1. gaseous MnO3, name: manganese trioxide: CCSD(T)//ωB97X-D3(BJ) (remark: not checked against measurements; spin-contaminated) vertical electron affinity EA_v 3.68 eV, adiabatic electron affinity 3.85 eV
2. gaseous NiOCl, name: chlorooxonickel: ωB97M-V//ωB97X-D3(BJ) (remark: not checked against measurements) vertical electron affinity EA_v 3.34 eV, adiabatic electron affinity 3.33 eV, anion vertical electron detachment energy (VEDE) 3.40 eV
3. gaseous CCl2Br2, name: dibromodichloromethane: B2GP-PLYP-D3(BJ)//ωB97X-D3(BJ) (remark: not checked against measurements) vertical electron affinity EA_v 0.37 eV, adiabatic electron affinity 1.47 eV
4. gaseous GaCl2I, name: dichloroiodogallium: ωB97M-V//ωB97X-D3(BJ) (remark: not checked against measurements; probably a little low, as the bonds to iodine come out too short) vertical electron affinity EA_v 0.62 eV, anion vertical electron detachment energy (VEDE) 3.15 eV
5. gaseous IrI(CO), name: carbonyliodoiridium: r2SCAN-D4//ωB97X-D3(BJ) (remark: not checked against measurements; a ground state's spin is unsure; probably a little low, as the bonds to iodine come out too short) vertical electron affinity EA_v 3.03 eV
6. gaseous GaHI2, name: hydridodiiodogallium: B2GP-PLYP-D3(BJ)//ωB97X-D3(BJ) (remark: not checked against measurements; probably a little low, as the bonds to iodine come out too short) vertical electron affinity EA_v 0.41 eV, anion vertical electron detachment energy (VEDE) 2.46 eV
7. gaseous SnClI3, name: chlorotriiodotin: ωB97M-V//ωB97X-D3(BJ) (remark: not checked against measurements; probably a little low, as the bonds to iodine come out too short) vertical electron affinity EA_v 1.66 eV, anion vertical electron detachment energy (VEDE) 3.18 eV
8. gaseous GaH2I, name: dihydridoiodogallium: ωB97M-V//ωB97X-D3(BJ) (remark: not checked against measurements; probably a little low, as the bonds to iodine come out too short) vertical electron affinity EA_v 0.35 eV, anion vertical electron detachment energy (VEDE) 1.85 eV
9. gaseous HfI(NMe2)2, name: bis(dimethylamido)iodohafnium: r2SCAN-D4//ωB97X-D3(BJ) (remark: not checked against measurements; probably a little low, as the bonds to iodine come out too short) vertical electron affinity EA_v 0.28 eV, anion vertical electron detachment energy (VEDE) 0.50 eV
10. gaseous CrO2F2, name: difluorodioxochromium: ωB97M-V//ωB97X-D3(BJ) (remark: not checked against measurements; unsure, as CCSD(T) disagrees; the double hybrid and the other functionals disagree) vertical electron affinity EA_v 3.19 eV, adiabatic electron affinity 3.85 eV, anion vertical electron detachment energy (VEDE) 4.44 eV
11. gaseous Cu(OH)2, name: dihydroxocopper: B2GP-PLYP-D3(BJ)//ωB97X-D3(BJ) (remark: not checked against measurements; the double hybrid and the other functionals disagree) vertical electron affinity EA_v 3.14 eV, adiabatic electron affinity 3.30 eV, anion vertical electron detachment energy (VEDE) 3.60 eV
12. gaseous ScCl2I, name: dichloroiodoscandium: B2GP-PLYP-D3(BJ)//ωB97X-D3(BJ) (remark: not checked against measurements; probably a little low, as the bonds to iodine come out too short) vertical electron affinity EA_v 1.64 eV, anion vertical electron detachment energy (VEDE) 2.13 eV
13. gaseous Ru(CO), name: carbonylruthenium: ωB97M-V//ωB97X-D3(BJ) (remark: not checked against measurements; unsure, as CCSD(T) disagrees; spin-contaminated) vertical electron affinity EA_v 0.86 eV
14. gaseous RhH(CO), name: carbonylhydridorhodium: B2GP-PLYP-D3(BJ)//ωB97X-D3(BJ) (remark: not checked against measurements; an electronic state is unsure) vertical electron affinity EA_v 0.55 eV
15. gaseous FeF2, name: iron difluoride: CCSD(T)//ωB97X-D3(BJ) (remark: not checked against measurements; spin-contaminated) vertical electron affinity EA_v 1.35 eV, adiabatic electron affinity 1.36 eV, anion vertical electron detachment energy (VEDE) 1.46 eV
16. gaseous Mn(MeCp)(CO), name: carbonyl(methylcyclopentadienyl)manganese: B2GP-PLYP-D3(BJ)//ωB97X-D3(BJ) (remark: not checked against measurements; spin-contaminated; an electronic state is unsure) vertical electron affinity EA_v 0.01 eV